Simulation summary

r2SCAN+rVV10 run on AlGaSb2 (space group P-4m2), Ru_Al center, an ordered alloy (remark: this charge state isn't settled) finished: distance from the Ru atom to its nearest neighbour, Sb (charge -1) = 2.55 Å, displacement of the Ru atom from the lattice site (charge -1) = 0.02 Å